Calculated properties

CoZr<sub>2</sub>Si<sub>3</sub> (space group P6<sub>3</sub>/mmc) by revTPSS (remark: doubtful: it includes the strain energy of another functional's geometry) → formation energy from the elements -0.85 eV/atom
C15 Pt<sub>2</sub>Pu by HSE12 → electronic DOS in a window of about ±0.2 eV centered on the Fermi energy 0.669 states/eV per atom, near-E<sub>F</sub> spin polarization 54.20 %, highest spin magnetic moment among all atomic sites 5.083 μ_B